We ran DFT (r2SCAN) on hcp silver(0001) surface (4.7 Å thick) and found that its density of states within about 0.2 eV of the Fermi level is 0.285 states/eV per atom.
We ran DFT (PBEsol) on NbReSi [P-62m, #189] and found that its density of states within about 0.2 eV of the Fermi level is 0.707 states/eV per atom.